DFT results

r²SCAN+rVV10 predicts that rhombohedral SbBO<sub>3</sub> (R3m) has a formation energy per atom of -1.95 eV atom⁻¹.
r2SCAN predicts that TiWN2 (P63/mmc) has a formation energy per atom of -1.09 eV atom⁻¹.